Calculated properties

Crystal  Space group  Method  Result
AcGeSbO₆  P3̄1c  DFT-r2SCAN  Ge 4p orbital occupancy per atom 0.9; germanium 4p band centre (filled states only, valence band top at zero) -3.87 eV; Sb 5s orbital occupancy per atom 0.7; antimony 5s band centre (filled states only, valence band top at zero) -7.31 eV; Sb 5p orbital occupancy per atom 1.1; antimony 5p band centre (filled states only, valence band top at zero) -3.99 eV
SrAu₅In₂  Immm  DFT-r2SCAN  Au 5d orbital occupancy per atom 9.7; Au 5d-band center vs. E_F (occupied states) -4.52 eV; In 5s orbital occupancy per atom 1.4; In 5s-band center vs. E_F (occupied states) -5.58 eV; In 5p orbital occupancy per atom 2.3; In 5p-band center vs. E_F (occupied states) -3.24 eV
C₉H₅ClINO  P2₁/c  r²SCAN+rVV10  N 2p orbital occupancy per atom 3.2; nitrogen 2p band centre (filled states only, valence band top at zero) -4.12 eV; I 5p orbital occupancy per atom 4.8; iodine 5p band centre (filled states only, valence band top at zero) -1.80 eV; Cl 3p orbital occupancy per atom 5.0; chlorine 3p band centre (filled states only, valence band top at zero) -3.93 eV
Mn(SO₄)(OH)·2H₂O  P2₁/c  r²SCAN+U+rVV10  O 2p orbital occupancy per atom 5.0; oxygen 2p band centre (filled states only, valence band top at zero) -4.02 eV
NaCoGaF6  P-31c  r²SCAN+U  Co 3d orbital occupancy per atom 7.1; cobalt 3d band centre (filled states only, valence band top at zero) -2.01 eV; Ga 4s orbital occupancy per atom 0.4; gallium 4s band centre (filled states only, valence band top at zero) -6.87 eV; Ga 4p orbital occupancy per atom 0.5; gallium 4p band centre (filled states only, valence band top at zero) -5.09 eV
C12H12MnN10O2  P21/c  r²SCAN+rVV10  N 2p orbital occupancy per atom 3.2; nitrogen 2p band centre (filled states only, valence band top at zero) -5.30 eV; H 1s orbital occupancy per atom 0.6; hydrogen 1s band centre (filled states only, valence band top at zero) -7.50 eV
CaCr₂S₄  Imma  DFT-r2SCAN  Cr 3d orbital occupancy per atom 4.7; chromium 3d band centre (filled states only, valence band top at zero) -2.13 eV; S 3p orbital occupancy per atom 4.9; sulfur 3p band centre (filled states only, valence band top at zero) -2.76 eV
Ca2Cu2Ag  P4/mbm  DFT-r2SCAN  Cu 3d orbital occupancy per atom 9.9; Cu 3d-band center vs. E_F (occupied states) -3.00 eV; Ag 4d orbital occupancy per atom 9.9; Ag 4d-band center vs. E_F (occupied states) -4.84 eV
Mg₈IrAu₂  C2/m  DFT-r2SCAN  Ir 5d orbital occupancy per atom 8.8; Ir 5d-band center vs. E_F (occupied states) -2.29 eV; Au 5d orbital occupancy per atom 9.8; Au 5d-band center vs. E_F (occupied states) -5.25 eV
Y₂RuPt₃Si₄  P4̄m2  DFT-r2SCAN  Si 3p orbital occupancy per atom 2.9; Si 3p-band center vs. E_F (occupied states) -4.33 eV
KCoPO4·H2O  Pc  r²SCAN+U  K 3p orbital occupancy per atom 6.0; potassium 3p band centre (filled states only, valence band top at zero) -12.08 eV; Co 3d orbital occupancy per atom 7.2; cobalt 3d band centre (filled states only, valence band top at zero) -2.43 eV; H 1s orbital occupancy per atom 0.4; hydrogen 1s band centre (filled states only, valence band top at zero) -8.13 eV
MnNi4Sn  C2/m  DFT-r2SCAN  Sn 5p orbital occupancy per atom 3.1; Sn 5p-band center vs. E_F (occupied states) -4.38 eV
C₅H₁₀N₂O₆  P2₁  r²SCAN+rVV10  N 2p orbital occupancy per atom 4.2; nitrogen 2p band centre (filled states only, valence band top at zero) -4.54 eV
(O2)RuF5  Immm  r²SCAN+rVV10  Ru 4d orbital occupancy per atom 5.3; Ru 4d-band center vs. E_F (occupied states) -5.21 eV; O 2p orbital occupancy per atom 3.6; O 2p-band center vs. E_F (occupied states) -4.99 eV; F 2p orbital occupancy per atom 5.4; F 2p-band center vs. E_F (occupied states) -4.32 eV
Ga2ZrI4Br2  C2/m  r²SCAN+rVV10  Ga 4s orbital occupancy per atom 1.9; gallium 4s band centre (filled states only, valence band top at zero) -3.31 eV; Ga 4p orbital occupancy per atom 1.0; Zr 4d orbital occupancy per atom 2.6; I 5p orbital occupancy per atom 5.2; iodine 5p band centre (filled states only, valence band top at zero) -1.79 eV
IrPdZnIn  F4̄3m  DFT-r2SCAN  Ir 5d orbital occupancy per atom 8.4; Ir 5d-band center vs. E_F (occupied states) -2.51 eV; Pd 4d orbital occupancy per atom 9.4; Pd 4d-band center vs. E_F (occupied states) -3.46 eV; Zn 3d orbital occupancy per atom 10; Zn 3d-band center vs. E_F (occupied states) -7.47 eV